formula & space group & system & method & remark & binding energy of one added Si atom [eV] \\
\hline
InGaN2 & Pmc21 & interstitial Si & DFT-r2SCAN & with the framework broken & -4.93 \\
Li$_5$Pd$_5$Sr$_2$ & No. 47 & Si interstitial defect & DFT-r2SCAN & with one Li atom pushed out of its site, with the framework broken & 0.87 \\
C$_2$Mn$_3$ & No. 167 & Si interstitial defect & DFT-r2SCAN & with the framework broken & -2.76 \\
B$_3$Ni$_7$ & No. 186 & Si interstitial defect & DFT-r2SCAN & with one B atom pushed out of its site, with the framework broken & -0.74 \\
La2ZnO4 & Pnma & interstitial Si & DFT-r2SCAN & with the framework broken & 0.54 \\